non-defect Hf-O bond near the interface of a-In2O3 covered by a-HfO2, 1.5 Å into the amorphous HfO2 from interface 2, total charge 0, reaction: among the atoms of Hf-O + H2, a step that breaks In-O, In-O, In-O, In-O, In-O, O-Hf and H-H and forms In-O, In-O, In-O, In-O, In-O, In-O, In-O, O-H and O-H | HSE06 (remark: one path at one site in one model; an end point may not be fully relaxed; may include a change elsewhere in the stack; not checked against measurements) | initial-state energy relative to the isolated neutral site and gas-phase H2: 0.74 eV
O vacancy near the amorphous Al2O3/amorphous In3GaZn2O8 interface, 1.3 Å into the amorphous In3GaZn2O8 from interface 1, total charge 0, reaction: the O vacancy + H2 → 2 H on its cations | r2SCAN+rVV10 (remark: one path at one site in one model; not checked against measurements) | initial-state energy relative to the isolated neutral site and gas-phase H2: 0.12 eV | E_TS relative to neutral site + H2(g): 0.75 eV | final-state energy relative to the isolated neutral site and gas-phase H2: -0.56 eV
V_O near the a-Al2O3/bixbyite-In2O3(001) interface, 0.0 Å into the bixbyite In2O3 from interface 1, total charge 0, reaction: the O vacancy + H2 → 2 H on its cations | r²SCAN (remark: one path at one site in one model; not checked against measurements) | initial-state energy relative to the isolated neutral site and gas-phase H2: 0.27 eV | E_TS relative to neutral site + H2(g): 1.09 eV | final-state energy relative to the isolated neutral site and gas-phase H2: 0.14 eV
V_O near the SiO2/4H-SiC interface, polar (0001) and (000-1) faces, 5.2 Å into the amorphous SiO2 from interface 1, the Si face, (0001), of 4H-SiC against SiO2, total charge 0, reaction: Si-Si + H2 → Si-H + H-Si | r²SCAN (remark: one path at one site in one model; not checked against measurements) | initial-state energy relative to the isolated neutral site and gas-phase H2: 0.08 eV | E_TS relative to neutral site + H2(g): 2.08 eV | final-state energy relative to the isolated neutral site and gas-phase H2: -1.19 eV